Calculated properties

Within r2SCAN meta-GGA, Pt3Al (Pm-3m) is found to have an electronic density of states near the Fermi level (within about 0.4 eV) of 0.572 states/eV per atom, an arithmetic mean of the Voigt and Reuss shear moduli of 101.2 GPa, an E_VRH of 267.3 GPa, an elastic tensor component C11 of 350.4 GPa, an elastic tensor component C12 of 196.4 GPa and an elastic tensor component C44 of 121.6 GPa.
Within TM, the (100) surface of CuAsO4 (I41md) (9.5 Å film) is found to have an ionization energy of 7.33 eV.
Within DFT-LDA, oxygen replacing carbon in Ti2C (I41/amd) (1 in 8) is found to have an electronic density of states near the Fermi level (within about 0.4 eV) of 0.636 states/eV per atom.
a (11-20)-oriented BaSrZnAl surface (R3m) (4.5 Å film) was studied in HSE06 hybrid DFT (remark: doubtful: it includes the strain energy of another functional's geometry), where its γ_surf equals 0.54 J/m².
Within r2SCAN meta-GGA, Al substituting for In in CuInBrI3 (P1) (1 in 5) is found to have a substitutional energy of -0.75 eV.
Ta4Ru2NiPdSn4 (I-4) was studied in HSE12s (remark: doubtful), where its hole effective mass (harmonic mean over directions) equals 0.584 m₀.
a (010)-oriented LiSrAs surface (Pnma) (6.7 Å film) was studied in HSE06 hybrid DFT, where its electron affinity (EA) equals 1.96 eV.
Within r2SCAN+SOC, a neutral vacancy on the copper sublattice (site 1 of 3) in Mg4RhCu3 (P4/mmm) (32-atom cell) is found to have an electronic density of states near the Fermi level (within about 0.4 eV) of 0.379 states/eV per atom.
Within r2SCAN-L, a neutral vacancy on the barium sublattice (site 2 of 2) in BaPdTe (P-6m2) (36-atom cell, from the pure elements) (remark: doubtful: it includes the strain energy of another functional's geometry) is found to have an E_f of 3.54 eV.
Phosphorus replacing selenium (site 3 of 3) in a sheet of ordered ZrS0.5Se1.5 (1 in 18) was studied in r2SCAN meta-GGA, where its unit-cell edge length a equals 3.763 Å, its cell parameter along the b axis equals 6.517 Å, its thickness t measured between outermost atomic centres equals 3.206 Å, its mean dopant–neighbour distance over the 3 closest atoms equals 2.549 Å and its areal strain based on area per atom equals -0.913 %.
Within SOGGA, RbScHgF6 (P312) is found to have an arithmetic mean of the Voigt and Reuss shear moduli of 9.37 GPa, an E_VRH of 25.22 GPa, an elastic tensor component C11 of 57.17 GPa and an elastic tensor component C12 of 39.29 GPa.
Within HSE06 hybrid DFT, a neutral Mo vacancy in MgMo2Si2 (P4/mbm) (30-atom cell) is found to have an electronic density of states near the Fermi level (within about 0.4 eV) of 0.215 states/eV per atom.
Within r2SCAN meta-GGA, a neutral antimony-on-scandium antisite in ScAg2Sb (P4/mmm) (32-atom cell, from the pure elements) is found to have an E_f of 3.64 eV.
La2Ag3Ni (Pmm2) was studied in OFR2, where its electronic density of states near the Fermi level (within about 0.4 eV) equals 0.718 states/eV per atom.
Ti3WIr2 (P4/mmm) was studied in r2SCAN meta-GGA, where its average volume per atom equals 15.2 Å³/atom.
Lead replacing niobium in ordered Ta0.5Nb0.5W (F-43m) (1 in 8) was studied in HSE06 hybrid DFT (remark: doubtful), where its substitutional energy equals 2.26 eV.